Crystal, Space group, System, Theory, Principal component of A(¹⁴N) with the smallest absolute value [MHz], ¹⁴N principal hyperfine coupling constant (middle by magnitude) [MHz], Largest-magnitude principal component of the nitrogen-14 hyperfine interaction [MHz], Core-polarization contribution to the ¹⁴N isotropic hyperfine coupling constant [MHz]
β-Si3N4, P63/m, "interstitial Ta, charge +2, spin 3/2, about S6 symmetry, nucleus: N with 3 Si at 1.72 to 1.74 Å, 3.28 Å from the atom with the most spin, mean of 6 alike", HSE06, 1.10, 1.11, 2.48, -0.29
AlN, -, "substitutional germanium on the nitrogen site, charge +2, spin 3/2, about C3v symmetry, nucleus: N with 4 Al at 1.86 to 1.90 Å, 2.96 Å from the atom with the most spin, mean of 3 alike", HSE06, 4.03, 4.05, 9.33, -1.63
GaN, -, "substitutional cobalt on the gallium site, charge -1, spin 3/2, about C3v symmetry, nucleus: N with 4 Ga at 1.93 to 1.96 Å, 4.92 Å from the atom with the most spin, mean of 6 alike", HSE06, 0.45, 0.45, 0.74, -0.05